Computed values

compound & method & remark & activation barrier from the adsorbed reactant [eV] \\
\hline
cyclo[CH(SiH$_{2}$)CHCHCHCH]* → cyclo[CH(SiH)CHCHCHCH]* + H* on the Si-terminated (10$\bar{1}$2) surface of TaSi$_{2}$ & rev-vdW-DF2 & this method missed its lab check & 0.79 \\
dissociation step *Ni(CH$_{3}$)Cl → *NiCl + *CH$_{3}$ on the (110) facet of NiAl terminated by both Al and Ni & optB88-vdW//rev-vdW-DF2 & the same calculation in rev-vdW-DF2 missed its lab check & 0.61 \\
transfer of the cyclo-C(CH$_{2}$)CHCHCHCH ligand from the Rh adatom of Rh(cyclo-C(CH$_{2}$)CHCHCHCH)* to the Rh(111) surface & rev-vdW-DF2 & this method missed its lab check; the saddle has no imaginary mode on a rigid slab & 0.40 \\
the reaction SiHCl* → SiCl* + H* on Cu(111) & rev-vdW-DF2 & this method missed its lab check & 0.21 \\
CH$_{3}$CH$_{2}$CH$_{2}$* → CH$_{3}$CH$_{2}$CH* + H* on N/Ti-terminated TiN(100) & r2SCAN+rVV10//rev-vdW-DF2 & the same calculation in rev-vdW-DF2 missed its lab check & 2.10 \\
the reaction Ir(C2H4)F5* → IrF5* + C2H4* on Al/Ir-terminated IrAl(110) & rev-vdW-DF2 & this method missed its lab check; only an estimate, as no saddle converged & 0.40 \\
reaction W((CH3)3CN)(N(CH3)2)* → W((CH3)3CN)* + N(CH3)2* on W(110) & optB88-vdW//rev-vdW-DF2 & the same calculation in rev-vdW-DF2 missed its lab check & 1.26 \\
the reaction CHC(C)C* → CHCC* + C* on Ru(10-15) & RPBE//rev-vdW-DF2 & - & 0.67 \\